crystal & symmetry & system & theory & largest local d moment surviving at long times in the paramagnet [Bohr magnetons] & largest instantaneous d-shell magnetic moment [Bohr magnetons] \\
\hline
D019 Mn$_{3}$Ge & - & Zn-for-Ge substitution (ZnGe), 1-in-6 replacement & PBEsol+DMFT & 3.199 & 3.443 \\
lead manganese iodide PbMn$_{2}$I$_{6}$ & C2/m, No. 12 & isolated sheet, 2 monolayers & PBEsol+DMFT & 4.880 & 4.892 \\